Computed values

r²SCAN+rVV10 gives an N atom (in C6H20N4Ta; bonded to 2 C and Ta; accepting an H bond from O) of the adsorbed product of the step O-Ta(NMe2)4* + NH3 → O-Ta(NH2)(NMe2)3* + HNMe2 (earlier: Ta(NMe2)5 binds at O-H and loses NMe2 as HNMe2) on SiO₂(101) (α-cristobalite, single SiOH: 4.9 nm⁻²) (coverage 0.61 per nm²) (remark: the product may have lower forms) a N–C bond length of 1.46 Å, a N–Ta bond length of 1.99 Å, a H···acceptor distance of the hydrogen bond accepted from O of 1.97 Å and a vertical distance above the highest heavy atom of the adsorbate-free surface of 1.9 Å.

r²SCAN+rVV10 gives an N atom (in C6H18N3Ti; bonded to 2 C and Ti; one of 2 alike) of the adsorbed product of the step Ti(NMe2)4 → Ti(NMe2)3* + NMe2* on clean Cu(100) surface (coverage 0.99 per nm²) (remark: the product may have lower forms) a N–C bond length of 1.45 Å, a N–Ti bond length of 1.91 Å and a vertical distance above the highest heavy atom of the adsorbate-free surface of 3.4 Å.

r²SCAN+rVV10 predicts that an N atom (bonded to 2 C and Si, and to Ti of the surface) of intact adsorbed trimethyl(pyrrolidino)silane on anatase TiO₂(001) hydroxylated to 4.7 terminal OH groups/nm² (coverage 0.78 per nm²) (remark: the real surface's full reconstruction is left out; at best metastable, as a reacted form is lower) has a N–C bond length of 1.51 Å, a N–Si bond length of 1.81 Å, a N–Ti bond length to the surface of 2.42 Å and a vertical distance above the highest heavy atom of the adsorbate-free surface of 0.9 Å.

r²SCAN+rVV10 predicts that an N atom (in a molecule with no bond to the surface; bonded to C and N; accepting 2 H bonds from O) of intact adsorbed 1,2,4-triazole on hydroxylated α-Al2O3(0001), with 15.3 bridging OH per nm² (coverage 0.73 per nm²) has a N–C bond length of 1.33 Å, a N–N bond length of 1.35 Å, a shortest H···acceptor distance among hydrogen bonds accepted from O of 2.05 Å and a vertical distance above the highest heavy atom of the adsorbate-free surface of 2.6 Å.

r²SCAN+rVV10 predicts that an N atom (in C8H25N4Sn; bonded to 2 C and Sn, and to Hf of the surface) of reacted Sn(NMe2)4 (turned into C8H25N4Sn (with H from the slab, on Hf and N)) on aminated monoclinic HfO₂(001) (bridging NH₂: 3.8 nm⁻², bridging OH: 3.8 nm⁻²) (coverage 0.95 per nm²) (remark: the surface is metastable, as it has a lower form; other products may be lower) has a N–C bond length of 1.47 Å, a N–Sn bond length of 2.13 Å, a N–Hf bond length to the surface of 2.80 Å and a vertical distance above the highest heavy atom of the adsorbate-free surface of 1.3 Å.

r²SCAN+rVV10 gives an N atom (in C10H24N3W; bonded to 2 C and W, and to Ti of the surface) of the adsorbed product of the step W(NtBu)2(NMe2)2 → W(NtBu)2(NMe2)* + NMe2* on bare, unpassivated (100) TiN (coverage 0.86 per nm²) (remark: the product may have lower forms) a N–C bond length of 1.47 Å, a N–W bond length of 2.15 Å, a N–Ti bond length to the surface of 2.16 Å and a vertical distance above the highest heavy atom of the adsorbate-free surface of 2.2 Å.